Simulation summary

r2SCAN meta-GGA run on IrPtCo6Ni2 (Pm) finished: magnetic moment per atom = 1.36 Bohr magnetons per atom
DFT (PBEsol) run on Ni₄Rh(110) surface (I4/mmm, no. 139), 3.6 Å film (remark: doubtful) finished: magnetic moment per atom = 0.79 Bohr magnetons per atom
r2SCAN meta-GGA run on FeAsTe(110) surface (P2₁/c, no. 14), 8.2 Å film finished: magnetic moment per atom = 0.67 Bohr magnetons per atom
PBEsol+SOC run on cobalt antimonate (CoSb₂O₆) (P3̄1m, no. 162), (101̄0)-oriented surface, 9.0 Å film (remark: not the ground state) finished: magnetic moment per atom = 0.33 Bohr magnetons per atom
r2SCAN meta-GGA run on FeIr2Ni (I-4m2), (100) surface, 5.5 Å film finished: magnetic moment per atom = 1.13 Bohr magnetons per atom
DFT (PBEsol) run on Co3NiCu2 (P-6m2), (11-20) surface, 4.9 Å film finished: magnetic moment per atom = 0.95 Bohr magnetons per atom
r2SCAN meta-GGA run on potassium tetrafluoromanganate(III) (KMnF₄) (P2₁/c, no. 14), (010)-oriented surface, 11.5 Å film finished: magnetic moment per atom = 0.67 Bohr magnetons per atom
HSE06 hybrid DFT run on MgCe2Cu2 (P4/mbm), (100) surface, 3.9 Å film finished: magnetic moment per atom = 0.43 Bohr magnetons per atom